lattice diffusion of Li in Rh was studied in r²SCAN (remark: this method missed its lab check), where its energy difference between substitutional Li and the most stable state of Li there equals 0.00 eV, its energy of the Li–vacancy pair on the Rh lattice sites above the Li ground-state configuration there equals 1.79 eV and its energy of the Li interstitial/interstitialcy relative to the lowest-energy Li configuration there equals 3.10 eV.